Simulation summary

Formula	Symmetry	Method	Remark	Magnetization M [μB per atom]
terbium oxyselenide	P-3m1, trigonal	r²SCAN	4f moments left out	0.00
cubic BaZrO3	Pm-3m	HSEsol	-	0.00
FeZnO₄	P2/c, monoclinic	r²SCAN	-	0.00
Sn₃NiY₃	C2/m, monoclinic	r²SCAN+rVV10	-	0.00
FeB-type PtY	Pnma, orthorhombic	r²SCAN	-	0.00
Pd₂BaO₄	I4₁/a, tetragonal	r²SCAN	-	0.28
BaY2Si2O7F2	P-1	r²SCAN	-	0.00
AlCdSbTe	R3m, rhombohedral	r²SCAN+rVV10	-	0.00
hexagonal GaInO₃	-	r²SCANh	-	0.00
Ti2Ni-type PdMg₂	-	r²SCAN	-	0.00
PdTl₂Se₂	Pbam, orthorhombic	r²SCAN	-	0.00
chalcopyrite SnMgAs₂	-	HSE06+D3	-	0.00
CoBa₃O₅	I4/mcm, tetragonal	r²SCAN	-	0.00
GaCuO₃	C2/m, monoclinic	r²SCAN+U	-	0.00
Na₃B₇O₁₂	P-1, triclinic	r²SCAN	-	0.00
AuPd₄	I4/m, tetragonal	r²SCAN	-	0.26